Within MACE-MPA-0 (machine-learned potential), B on the N site (BN) (next to 3 Hf and 3 Zr) in Hf$_2$Zr$_2$CN$_3$ [R$\bar{3}$m, No. 166] (1 in 12) is found to have an energy of substitution of 2.29 eV.

Within PBEsol, indium(II) telluride (InTe) [C2/m, No. 12] is found to have an a of 12.20 angstrom, a b of 4.421 angstrom, a lattice constant c of 4.758 angstrom, a crystal density of 6.671 g cm⁻³, an average nearest-neighbour interatomic distance of 2.851 angstrom and a lattice parameter β (conventional cell) of 109.8 degrees. Measurements on InTe (I4/mcm) find a density of 6.29 g/cm³ (298 K).

SrLa [P-6m2] was studied in SevenNet-0 (machine-learned potential), where its isotropic shear modulus μ (Hill approximation) equals 4.88 GPa, its Young's modulus E in the Hill approximation equals 13.44 GPa, its elastic modulus C$_{11}$ equals 28.26 GPa, its elastic modulus C$_{12}$ equals 16.74 GPa, its elastic modulus C$_{13}$ equals 11.29 GPa and its elastic modulus C$_{33}$ equals 29.06 GPa.

Sn2Si3C2Ge3 [Cm] was studied in LDA, where its average DOS within approximately ±0.4 eV of the Fermi level equals 0.177 states/eV per atom.

A neutral vacant Cd site (VCd) (next to 3 Se and 1 Te) in ordered CdS$_{0.25}$Se$_{0.5}$Te$_{0.25}$ [P3m1, No. 156] (32-atom cell, from the pure elements) was studied in PBE (remark: doubtful), where its E$_{form}$ equals 2.70 eV.

Se on the S site (SeS) in ZnGeCS [I2$_1$2$_1$2$_1$, No. 24] (1 in 8) was studied in PBEsol, where its energy of substitution equals 0.51 eV.

ordered SnTe$_{0.75}$S$_{0.25}$ [Pm$\bar{3}$m, No. 221] was studied in r2SCAN, where its incompressibility equals 46 GPa.

ordered Mg$_{0.75}$Zn$_{0.25}$O [Pm$\bar{3}$m, No. 221] was studied in PBEsol, where its ΔE$_{mix}$ vs. Fm$\bar{3}$m ZnO and Fm$\bar{3}$m MgO equals -5.593 meV per atom.

Within PBEsol, ordered HfSiSe$_{0.5}$S$_{0.5}$ [P4mm, No. 99] is found to have an incompressibility of 129 GPa.

B$_4$AlSb$_5$ [Imm2, No. 44] was studied in PBE, where its a equals 3.840 angstrom, its b equals 19.45 angstrom, its lattice constant c equals 5.485 angstrom, its crystal density equals 5.506 g cm⁻³, its average nearest-neighbour interatomic distance equals 2.333 angstrom and its average distance from Sb to its 3 nearest neighbors equals 2.334 angstrom.

Within PBE, ZrAgZnC2 [I-4m2] is found to have an average DOS within approximately ±0.2 eV of the Fermi level of 0.436 states/eV per atom.

A sheet of MnPS3 [C2/m] (1 layer) was studied in rVV10 (remark: not the ground state), where its magnetization M equals 1.00 μB/atom.

In2GaB3Al2P8 [Pm] was studied in PBEsol, where its CBM effective mass equals 0.35 m_0.

The (010) surface plane of ordered In$_{0.25}$Ga$_{0.25}$Al$_{0.5}$N [Cm, No. 8] (6.5 Å film) was studied in LDA (remark: doubtful: it includes the strain energy of another functional's geometry), where its E$_{surf}$ equals 2.03 J/m2.

Within PBE, substitutional Sr (SrK) in elemental potassium (K) [Im$\bar{3}$m, No. 229] (1 in 32) is found to have an average DOS within approximately ±0.4 eV of the Fermi level of 0.807 states/eV per atom.

beta-NaFeO2-type lithium gallium disulfide was studied in PBEsol, where its computed energy band gap equals 3.06 eV. Experimentally, LiGaS2 (Pna21) has a band gap of 4.15 eV.

Within PBEsol, the (010) surface of LaSbO4 [Pbcn] (6.5 Å film) is found to have an ionisation energy of 5.46 eV.

A neutral vacant Zn site (VZn) (site 4 of 4) in ordered Cd$_{0.2}$Zn$_{0.8}$S [Cm, No. 8] (30-atom cell, from the pure elements) was studied in vdW-DF-cx (remark: doubtful: it includes the strain energy of another functional's geometry), where its E$_{form}$ equals 4.07 eV.

Within PBE, C15 ScFe$_2$ is found to have an average DOS within approximately ±0.4 eV of the Fermi level of 0.805 states/eV per atom and a maximum local spin moment of 1.766 μB.

A sheet of TaSe2 was studied in rSCAN, where its WF equals 5.55 eV.

Within PBE, MoAl12 [Im-3] is found to have a computed energy band gap of 0.00 eV.

Ti$_2$HfCN$_2$ [Immm, No. 71] (under -0.8% of biaxial strain in the (100) plane (on the ordered crystal's own axes)) was studied in PBEsol, where its a equals 3.080 angstrom, its b equals 4.355 angstrom and its lattice constant c equals 9.097 angstrom.

Within PBEsol, ordered Na$_2$MgSe$_{1.5}$S$_{0.5}$ [Fmm2, No. 42] is found to have a formation energy of -1.06 eV/atom.

The (001) surface plane of cotunnite-type strontium dihydride [Pnma, No. 62] (7.2 Å film) was studied in r2SCAN, where its conduction band minimum below the vacuum level equals 1.11 eV.

Within rev-vdW-DF2, a 2D sheet of ordered GaTe$_{0.5}$Se$_{0.5}$ [R3m, No. 160] (3 layers) (remark: doubtful) is found to have a conduction band minimum below the vacuum level of 4.18 eV.

Within PET-OMat-S (machine-learned potential), ordered Cd$_{0.5}$Hg$_{0.5}$S$_{0.5}$Te$_{0.5}$ [R3m, No. 160] is found to have a frequency of the lowest Γ-point optical mode (negative values denote imaginary frequencies) of 14.99 cm^-1.

P substituting for Si (site 4 of 13) in Ge3Si13 [P1] (1 in 26) was studied in GFN1-xTB (tight binding), where its computed ε(lowest unoccupied) − ε(highest occupied) equals 0.000 eV.

A neutral vacant C site (VC) (next to 2 Hf and 4 Zr) in ordered Hf$_{0.5}$Zr$_{0.5}$C [Pmmn, No. 59] (32-atom cell) was studied in PBEsol, where its average outward displacement of the defect's nearest neighbors equals 0.075 angstrom and its largest displacement of a host atom equals 0.079 angstrom.

Within r2SCAN, the (0001) surface plane of ordered W$_{0.8}$Mo$_{0.2}$ [R$\bar{3}$m, No. 166] (9.1 Å film) is found to have an E$_{surf}$ of 3.84 J/m2.

Within PBE, Ru4Co2CuNiAl4 [C2/m] is found to have an average DOS within approximately ±0.4 eV of the Fermi level of 0.938 states/eV per atom, an electron spin polarization in an energy window around E$_F$ of -14.81 %, a maximum local spin moment of 0.961 μB and a ΔE$_{mix}$ vs. Cmmm Ru$_2$CoCuAl$_2$ and Cmmm Ru$_2$CoNiAl$_2$ of 0.488 meV per atom.

Within WC, neutral antisite Ni on the Si sublattice (NiSi) in Co$_3$NiSi$_8$ [Pm$\bar{3}$m, No. 221] (24-atom cell, from the pure elements) (remark: doubtful: it includes the strain energy of another functional's geometry) is found to have an E$_{form}$ of 1.19 eV.

Within PBE, the (110) surface plane of AgSe [F$\bar{4}$3m, No. 216] (10.5 Å film) is found to have a WF of 5.82 eV.